r2SCAN with HSE06 band edges gives a Ni monovacancy in rhombohedral SrNiF6 in #166 (in the growth that favours it most) (remark: further charges may be stable) an energy of formation for net charge +1 with the electron chemical potential at the VBM of 4.37 eV, an energy of formation for net charge 0 with the electron chemical potential at the VBM of 6.20 eV, an energy of formation for net charge -1 with the electron chemical potential at the VBM of 8.76 eV, an energy of formation for net charge -2 with the electron chemical potential at the VBM of 11.66 eV, an energy of formation for net charge -3 with the electron chemical potential at the VBM of 15.53 eV and an energy of formation for net charge -4 with the electron chemical potential at the VBM of 19.39 eV.